Simulation summary

ReRh, (110) film, about 10 Å thick ({100} on the underlying cubic axes), with Cu for the outermost Rh / GGA-PBE / mean nearest-neighbour distance 2.596 Å / vertical height h between the lowest and highest atoms 7.493 Å / dNN between a substituted site and the rest of the film 2.612 Å
orthorhombic KCNS(010) surface, thickness t = 6.6 Å / r²SCAN / valence band maximum below the vacuum level 6.4 eV